| compound | case | functional | remark | Arrhenius desorption energy E_des of the gaseous product, T = 250 °C [eV] | log10 k_des (k_des in s⁻¹) for the gaseous product at 250 °C |
|---|---|---|---|---|---|
| amorphous SiO2 surface bearing 4.1 OH groups per nm² | reaction O-H* + Ru(EtCp)(dmpd) → O-Ru(EtCp)* + Hdmpd (Ru(EtCp)(dmpd) = (2,4-dimethylpentadienyl)(ethylcyclopentadienyl)ruthenium) at a full inhibitor layer of (dimethylamino)trimethylsilane (bound by SiMe3(NMe2) + H* → SiC3H9* + C2H7N; 2.8 per nm²), less one molecule per cell,, 1.45 nm² supercell, gas pressure 10 Pa | transition-state theory on optB88-vdW//r²SCAN+rVV10 | not checked against measurements; one patch of a glass that a learned potential made; the slab has a lower form; with estimated vibrations | 1.22 | 7.9 |